Computed values

PBEsol+D3(BJ) run on Na4MgZnCl4Br4 (Immm, orthorhombic) (remark: doubtful: it includes the strain energy of another functional's geometry) finished: energy of mixing ΔE_mix (reference states: Na2MgCl2Br2 and Na2ZnCl2Br2, both in space group Cmmm) = 0.629 meV atom⁻¹